DFT results

Calculations on the Ca₃Ga₄Ni₂ (010) surface [C2/m, monoclinic] (film 6.4 angstroms in thickness) with DFT-r2SCAN yield a surface energy of 1.09 J/m2.

With SOGGA, we obtain for the Al₂As₃In (010) surface [Cc, monoclinic] (film 6.2 angstroms in thickness) an electron affinity of 4.69 eV.

Calculations on BaIn₂IrPd [P4/nmm, tetragonal] with DFT-r2SCAN yield a lattice constant a of 4.754 Å and a lattice constant c of 10.68 Å.

With DFT-r2SCAN, we obtain for the point defect Co_Cu in CuLaNi₄ [F-43m, cubic] (site fraction 1/4) a density of states within about 0.4 eV of the Fermi level of 0.927 states/eV per atom, a spin polarisation near the Fermi level of -50.17 %, a net spin moment of the cell of 8.051 μB and a largest spin moment on one atom of 2.006 μB.

With SG4, we obtain for the point defect V_Zr⁰ (site 1 of 3) in C₄NZr₅ [C2/m, monoclinic] (pure-element reservoirs, 30-atom supercell) (remark: doubtful: it includes the strain energy of another functional's geometry) a formation energy of 9.99 eV.

With DFT-PBEsol, we obtain for the Ge₃Ni₂O₈ (100) surface [C2/m, monoclinic] (film 9.4 angstroms in thickness) a largest spin moment on one atom of 1.560 μB.

With DFT (LDA), we obtain for Al₂MgZn₂ [I4/mmm, tetragonal] (remark: doubtful: it includes the strain energy of another functional's geometry) a formation energy of -0.02 eV/atom.

With DFT-r2SCAN, we obtain for B₆Ni₃Y₂ [Cmmm, orthorhombic] a formation energy of -0.61 eV/atom.

With r²SCAN+D4, we obtain for BiAlO3 [Pcca] a volume of 13.2 Å³/atom.

With DFT-r2SCAN, we obtain for the point defect Zn_Cu in Al₆Cu₂Ru [P-3m1, trigonal] (site fraction 1/8) a lattice constant a of 4.044 Å, a lattice constant c of 10.29 Å, a mean distance from the doped site to its 8 nearest neighbours of 2.582 Å and a change in volume per atom of 0.692 %.

With TM, we obtain for the point defect Ga_Zn⁰ (site 2 of 2) in GaIr₄MgZn₂ [P4/mmm, tetragonal] (supercell of 32 atoms) a density of states within about 0.4 eV of the Fermi level of 0.495 states/eV per atom.

With BEEF-vdW, we obtain for PtV₃Zr₂ [P6₃/mmc, hexagonal] a density of states within about 0.4 eV of the Fermi level of 1.075 states/eV per atom.

With DFT-PBEsol, we obtain for the point defect V_Zr⁰ (11-fold site) in SnZn₂Zr₅ [Fmmm, orthorhombic] (supercell of 32 atoms) a mean outward shift of the defect site's first shell of neighbours of -0.052 Å and a largest shift of a host atom of 0.246 Å.

With BLYP, we obtain for Co6Ni7Cu [P3m1] a density of states within about 0.4 eV of the Fermi level of 1.242 states/eV per atom, a spin polarisation near the Fermi level of -67.64 % and a largest spin moment on one atom of 1.741 μB.

With DFT (LDA), we obtain for Ag₃Ca₂Y₄ [Amm2, orthorhombic] a density of states within about 0.4 eV of the Fermi level of 1.008 states/eV per atom.

Calculations on the NiRuSi₂Sr (100) surface [I-4m2, tetragonal] (film 8.0 angstroms in thickness) with DFT-r2SCAN yield a surface energy of 1.46 J/m2.

With DFT-r2SCAN, we obtain for C₆NbZr₅ [C2/m, monoclinic] a density of states within about 0.4 eV of the Fermi level of 0.197 states/eV per atom.

Calculations on the point defect W_Pt (site 3 of 3) in AlPt₃ [P4/mbm, tetragonal] (site fraction 1/24) with OFR2 (remark: doubtful: the cells may differ in a second way, such as a distortion that only some of them made, so their differences needn't come from the stated change) yield a density of states within about 0.4 eV of the Fermi level of 0.520 states/eV per atom.

With DFT-PBEsol, we obtain for the point defect Hg_In (12-fold site) in FeIn₅La [P4/mmm, tetragonal] (site fraction 1/20) (remark: not the ground state) a substitution energy of 0.00 eV.

Calculations on the Ge₃Mo₄V (101) surface [I4/mcm, tetragonal] (film 4.3 angstroms in thickness) with DFT-PBEsol yield a work function of 4.46 eV.

With DFT-PBEsol, we obtain for the point defect Mo_V⁰ in C₂Ga₂Mo₃V [P3m1, trigonal] (pure-element reservoirs, 32-atom supercell) a formation energy of 0.84 eV.

With r²SCAN+D4, we obtain for Ga₂Se₂Te₃ [C2/m, monoclinic] a hole mass (harmonic mean over directions) of 0.538 m_e.

With MACE-MPA-0 (machine-learned potential), we obtain for Co₃Ni₂RuSi₄ [P2/m, monoclinic] a formation energy of -0.41 eV/atom.

With DFT-PBEsol, we obtain for Nb substituting for Pt (11-fold site) in Pt2Ge [P31m] (1 in 18) a lattice constant a of 6.649 Å, a lattice constant c of 3.652 Å, a mean distance from the doped site to its 11 nearest neighbours of 2.921 Å and a change in volume per atom of 1.146 %.

Calculations on the point defect Al_Co in AuCoSn₆ [R-3, rhombohedral] (site fraction 1/4) with DFT-r2SCAN yield a density of states within about 0.4 eV of the Fermi level of 0.439 states/eV per atom.

Calculations on ordered Hf₁.₅Zr₀.₅Pd [P4mm, tetragonal] with DFT-HSE06 yield a density of states within about 0.2 eV of the Fermi level of 0.508 states/eV per atom.

Calculations on the point defect Au_Fe (next to 8 Fe) in D03 AlFe₃ (site fraction 1/24) with DFT-PBEsol yield a substitution energy of 1.05 eV.

Calculations on Al₃Ge₂Mn₃Si [Fmm2, orthorhombic] with SCAN (remark: doubtful: it includes the strain energy of another functional's geometry) yield a formation energy of -0.22 eV/atom.

With DFT-PBEsol, we obtain for the point defect P_O (site 3 of 4) in h-InO₃Y (site fraction 1/18) a net spin moment of the cell of 1 μB and a largest spin moment on one atom of 0.398 μB.

With TASK, we obtain for the point defect V_N⁰ in Co₃NRh [Pm-3m, cubic] (supercell of 40 atoms) a density of states within about 0.4 eV of the Fermi level of 0.801 states/eV per atom, a spin polarisation near the Fermi level of -86.31 % and a largest spin moment on one atom of 2.052 μB.

Calculations on Au₂Nb [P6/mmm, hexagonal] with DFT-r2SCAN yield a formation energy of -0.17 eV/atom.

Calculations on Pt [Fm-3m, cubic] with DFT-r2SCAN yield a bulk modulus of 274 GPa. In the lab, it shows a bulk modulus of 280 GPa.